1. amorphous 1:1:2 indium-gallium-zinc oxide, metal with a share of the trapped electrons at interstitial H (charge -1; with two electrons trapped on metals): DFT (r2SCAN) (remark: such values missed their lab check; a learned potential made the glass; some sites may ionize in a larger cell; some sites include a lasting rearrangement of the glass; most sites are probably less stable than at charge +1) mean absolute ⁶⁷Zn quadrupolar coupling constant C_Q over 8 sites where that atom is Zn 20.8 MHz, lowest absolute value of C_Q(⁶⁷Zn) across 8 Zn-occupied sites 11.3 MHz, unsigned ⁶⁷Zn QCC (C_Q), max. over 8 Zn sites 29.6 MHz, site-to-site variation in the absolute ⁶⁷Zn quadrupole coupling constant C_Q (1σ, 8 zinc sites) 5.7 MHz
2. amorphous Ga-Zn-O with Ga:Zn = 1:2, Ga atom (neighbours O at 1.86, 1.99, 1.99 and 2.17 Å; H at 1.63 Å; nearest metal Zn at 2.91 Å; 1.63 Å from the defect) at interstitial H (charge -1; as H on metal; nearest metals Ga at 1.6 Å, Zn at 1.8 Å, Zn at 2.8 Å, Ga at 2.9 Å and Ga at 2.9 Å): LAK on r²SCAN geometries (remark: such values missed their lab check; a learned potential made the glass; usually not the lowest form at this charge) ⁷¹Ga C_Q -32.8 MHz, EFG asymmetry parameter η 0.58